First-principles data

We ran DFT-PBEsol on La on Hf's site in a stack of monoclinic HfO2(010) between TiN(001) electrodes with 7.5 more O per nm² (3.0 Å from the electrode's outer plane at interface 1, in the monoclinic HfO2, at a site bonded to 7 O, 9.4×10¹³ per cm²) (remark: one site in one model; includes another atom's leaving its site) and found that its Bader electrons gained by the electrode from the defect is -0.61 and its lanthanum Bader charge is 2.08 e. We ran LAK on N substituting for O in an orthorhombic Hf0.5Zr0.5O2 capacitor with W(001) electrodes (site coordinated to 2 Hf and 1 W, 1.9 Å from the electrode's surface plane at interface 1, 7.5×10¹³ cm⁻²) (remark: one site in one model) and found that its Bader electrons gained by the electrode from the defect is -0.23 and its nitrogen Bader charge is -1.67 e. We ran LAK on Ti on Al's site in a stack of amorphous Al2O3 between Mo(110) electrodes with 6.2 more O per nm² (2.3 Å from the electrode's outer plane at interface 1, at a site bonded to 5 O, 8.9×10¹³ per cm²) (remark: one site in one model; includes another atom's leaving its site) and found that its Bader electrons gained by the electrode from the defect is 0.26 and its titanium Bader charge is 1.99 e. When interstitial F in a stack of orthorhombic Hf0.5Zr0.5O2 between TiN(111) electrodes with 5.6 more O per nm² (2.4 Å from the terminating plane of the electrode at interface 1, density per area 6.3×10¹³ cm⁻²) is calculated with LAK (remark: one site in one model), the Bader electrons gained by the electrode from the defect is -0.37 and the fluorine Bader charge is -0.81 e. When Cl on O's site in a stack of amorphous Al2O3 between W(110) electrodes with 6.2 more O per nm² (1.8 Å from the electrode's outer plane at interface 1, at a site bonded to 1 Al + 3 W, 8.8×10¹³ per cm²) is calculated with DFT-PBEsol (remark: one site in one model; the defect moves or rebonds away from this site), the Bader electrons gained by the electrode from the defect is 0.60 and the chlorine Bader charge is -0.69 e. We ran DFT-HSE06 on interstitial H in a stack with an a-Al2O3 dielectric and Ru(0001) top and bottom electrodes (1.1 Å from the terminating plane of the electrode at interface 1, density per area 10.5×10¹³ cm⁻²) (remark: one site in one model; run without spin) and found that its Bader electrons gained by the electrode from the defect is -0.25 and its hydrogen Bader charge is -0.28 e. We ran DFT-r2SCAN on Y on Zr's site in a stack of monoclinic ZrO2(010) between TiN(001) electrodes with 5.5 more O per nm² (2.9 Å from the electrode's outer plane at interface 1, at a site bonded to 7 O, 9.2×10¹³ per cm²) (remark: one site in one model) and found that its Bader electrons gained by the electrode from the defect is -0.39, its nearest-neighbor distance of the Y atom, to O is 2.14 angstrom and its yttrium Bader charge is 2.25 e. We ran DFT-HSE06 on an O vacancy in a stack of amorphous Al2O3 between TiN(001) electrodes with 5.2 more O per nm² (3.8 Å from the electrode's outer plane at interface 2, in the amorphous Al2O3, at a site bonded to 3 Al, 8.6×10¹³ per cm²) (remark: one site in one model) and found that its Bader electrons gained by the electrode from the defect is 0.73 and its minimum Al–Al separation across the vacancy is 3.22 angstrom. We ran LAK on O interstitial in an electrode/dielectric/electrode stack of (001)-oriented monoclinic HfO2 between Ti3AlC(001) (1.9 Å from the terminating plane of the electrode at interface 1, density per area 7.5×10¹³ cm⁻²) (remark: one site in one model) and found that its Bader electrons gained by the electrode from the defect is -0.87 and its oxygen Bader charge is -1.53 e. When N_i in an a-HfO2 stack with TaN(001) electrodes on both sides (2.1 Å from the terminating plane of the electrode at interface 1, density per area 8.0×10¹³ cm⁻²) is calculated with DFT-HSE06 (remark: one site in one model), the Bader electrons gained by the electrode from the defect is -1.06 and the nitrogen Bader charge is -1.77 e. We ran DFT-r2SCAN on interstitial Cl in a stack of amorphous SiO2 between Ru(0001) electrodes with 1.1 more O per nm² (1.9 Å from the electrode's outer plane at interface 1, 10.5×10¹³ per cm²) (remark: one site in one model) and found that its Bader electrons gained by the electrode from the defect is -0.47, its nearest-neighbor distance of the Cl atom, to Ru is 2.47 angstrom and its chlorine Bader charge is -0.46 e.